Calculations on Y5Mg4In17Sn4N30 [P3, No. 143] (temperature: 300, grain: 50) with Boltzmann equation in PET-MAD, on a structure that the potential relaxed and DFT didn't yield a direction-averaged lattice thermal conductivity at room temperature from the phonon BTE with a machine-learning interatomic potential of 20.37 W m-1 K-1, a lattice thermal conductivity along the most conductive direction at room temperature from the Boltzmann transport equation with a machine-learned potential of 22.87 W m-1 K-1, a MLIP-BTE phonon thermal conductivity at room temperature, minimised over all directions of 15.35 W m-1 K-1, a ratio of κL along the most conductive direction to that along the least conductive at room temperature (Boltzmann transport, ML interatomic potential) of 1.49, an average lattice thermal conductivity without isotope scattering at room temperature from the Boltzmann transport equation with a machine-learned interatomic potential of 20.61 W m-1 K-1 and a mean frequency-normalised phonon linewidth at room temperature from MLIP-based Boltzmann transport of 0.40 %.

With Boltzmann equation in PET-OMat, on a structure that the potential relaxed and DFT didn't, we obtain for CrTaO4 [C2/m, No. 12] (temperature: 300) a direction-averaged lattice thermal conductivity at room temperature from the phonon BTE with a machine-learning interatomic potential of 20.00 W m-1 K-1, a lattice thermal conductivity along the most conductive direction at room temperature from the Boltzmann transport equation with a machine-learned potential of 28.22 W m-1 K-1, a MLIP-BTE phonon thermal conductivity at room temperature, minimised over all directions of 15.45 W m-1 K-1, a ratio of κL along the most conductive direction to that along the least conductive at room temperature (Boltzmann transport, ML interatomic potential) of 1.83, an average lattice thermal conductivity without isotope scattering at room temperature from the Boltzmann transport equation with a machine-learned interatomic potential of 20.04 W m-1 K-1 and a mean frequency-normalised phonon linewidth at room temperature from MLIP-based Boltzmann transport of 1.00 %.